Crystal, Symmetry, Functional, Result, experiment
IrNb₃(PO₄)₆, R3, r2SCAN shifted to the HSE06 gap + spin-orbit coupling, refractive index extrapolated to infinite wavelength 1.90; high-frequency dielectric constant 3.61; refractive index n (λ = 589 nm) 2.09; long-wavelength Δn 0.002; birefringence (λ = 589 nm) 0.063; direct-transition absorption onset at α = 1 × 10⁴ cm⁻¹ 1.96 eV, -
GdCuW₂O₈, P1̄, r2SCAN shifted to the HSE06 gap, refractive index extrapolated to infinite wavelength 2.24; high-frequency dielectric constant 5.01; refractive index n (λ = 589 nm) 2.36; long-wavelength Δn 0.177; birefringence (λ = 589 nm) 0.254; Abbe number 9.9, -
KCoScF6, P312, r2SCAN+U shifted to the HSE06 gap, refractive index extrapolated to infinite wavelength 1.43; high-frequency dielectric constant 2.05; refractive index n (λ = 589 nm) 1.44; long-wavelength Δn 0.027; birefringence (λ = 589 nm) 0.029; Abbe number 75, -
C₁₂H₂₄Br₈Fe₃N₂₄, P3̄, r2SCAN+rVV10 shifted to the HSE06 gap, refractive index extrapolated to infinite wavelength 1.75; high-frequency dielectric constant 3.05; refractive index n (λ = 589 nm) 1.79; long-wavelength Δn 0.061; birefringence (λ = 589 nm) 0.064; direct-transition absorption onset at α = 1 × 10⁴ cm⁻¹ 2.66 eV, -
KNaPa₂O₆, R3, r2SCAN shifted to the HSE06 gap + spin-orbit coupling, refractive index extrapolated to infinite wavelength 1.91; high-frequency dielectric constant 3.67; refractive index n (λ = 589 nm) 1.95; long-wavelength Δn 0.001; birefringence (λ = 589 nm) 0.000; Abbe number 36, -
Bi2CuPaS6, R3, r2SCAN+rVV10 shifted to the HSE06 gap, refractive index extrapolated to infinite wavelength 3.01; high-frequency dielectric constant 9.03; refractive index n (λ = 589 nm) 3.51; long-wavelength Δn 0.187; birefringence (λ = 589 nm) 0.279; direct-transition absorption onset at α = 1 × 10⁴ cm⁻¹ 2.35 eV, -
C₁₅H₁₄F₃N₃O₃, P1̄, r2SCAN+rVV10 shifted to the HSE06 gap, refractive index extrapolated to infinite wavelength 1.65; high-frequency dielectric constant 2.71; refractive index n (λ = 589 nm) 1.67; long-wavelength Δn 0.278; birefringence (λ = 589 nm) 0.305; Abbe number 33, -
As₂O₃, P4₂/n, r2SCAN+rVV10 shifted to the HSE06 gap, refractive index extrapolated to infinite wavelength 1.88; high-frequency dielectric constant 3.54; refractive index n (λ = 589 nm) 1.93; long-wavelength Δn 0.129; birefringence (λ = 589 nm) 0.145; Abbe number 28, "As2O3 (claudetite, P21/c): size of the birefringence 0.14 (greatest minus least index); As2O3 (cubic (octahedral)): refractive index 1.748 (single crystal, red light)"
C₉H₁₀O₄, P1, r2SCAN+rVV10 shifted to the HSE06 gap, refractive index extrapolated to infinite wavelength 1.76; high-frequency dielectric constant 3.09; refractive index n (λ = 589 nm) 1.81; long-wavelength Δn 0.449; birefringence (λ = 589 nm) 0.530; Abbe number 19, -
K₄GeO₃(NH₂)₂, P2₁/c, r2SCAN shifted to the HSE06 gap, refractive index extrapolated to infinite wavelength 1.61; high-frequency dielectric constant 2.60; refractive index n (λ = 589 nm) 1.63; long-wavelength Δn 0.020; birefringence (λ = 589 nm) 0.025; Abbe number 37, -
Zn2CoBr6, Ibam, r2SCAN+U+rVV10 shifted to the HSE06 gap, refractive index extrapolated to infinite wavelength 1.84; high-frequency dielectric constant 3.38; refractive index n (λ = 589 nm) 1.88; long-wavelength Δn 0.035; birefringence (λ = 589 nm) 0.036; Abbe number 28, -
CaBiO₃, P2₁/c, r2SCAN shifted to the HSE06 gap, refractive index extrapolated to infinite wavelength 2.40; high-frequency dielectric constant 5.74; refractive index n (λ = 589 nm) 3.03; long-wavelength Δn 0.104; birefringence (λ = 589 nm) 0.260; direct-transition absorption onset at α = 1 × 10⁴ cm⁻¹ 2.26 eV, -
Tl₂CaP₄O₁₂, I4̄, r2SCAN shifted to the HSE06 gap + spin-orbit coupling, refractive index extrapolated to infinite wavelength 1.75; high-frequency dielectric constant 3.05; refractive index n (λ = 589 nm) 1.77; long-wavelength Δn 0.053; birefringence (λ = 589 nm) 0.062; Abbe number 37, -
orthoferrite SmFeO₃, Pnma, r2SCAN+U shifted to the HSE06 gap, refractive index extrapolated to infinite wavelength 2.20; high-frequency dielectric constant 4.84; refractive index n (λ = 589 nm) 2.28; long-wavelength Δn 0.035; birefringence (λ = 589 nm) 0.041; Abbe number 19, -
Ca₃P₁₄, P2₁/c, r2SCAN shifted to the HSE06 gap, refractive index extrapolated to infinite wavelength 2.85; high-frequency dielectric constant 8.14; refractive index n (λ = 589 nm) 3.17; long-wavelength Δn 0.099; birefringence (λ = 589 nm) 0.136; direct-transition absorption onset at α = 1 × 10⁴ cm⁻¹ 2.59 eV, -
La3Ti2TaO11, Pmc21, r2SCAN shifted to the HSE06 gap, refractive index extrapolated to infinite wavelength 2.14; high-frequency dielectric constant 4.59; refractive index n (λ = 589 nm) 2.20; long-wavelength Δn 0.021; birefringence (λ = 589 nm) 0.026; Abbe number 30, -